Q: What does PET-OMat-S (machine-learned potential) give for Ni3Ag6InSb [Cm] (remark: doubtful: the cell and its end members may not have kept one structure)?
A: The mixing energy relative to Ni3Ag6In2 and Ni3Ag6Sb2 in the C2/m structure is -0.607 meV per atom.